β-silicon nitride, vacancy–Si defect pair (V_N–Si_N), charge +2, C1 symmetry, atom: the defect's Si, with 1 N and 3 Si as neighbours | r2SCAN meta-GGA | largest eigenvalue of the on-site force-constant matrix (all other atoms held fixed): 30.9 eV/Å² | on-site force constant along the intermediate principal axis (all other atoms fixed): 29.9 eV/Å² | minimum principal value of the onsite force-constant tensor Φii (all other atoms clamped): 13.7 eV/Å²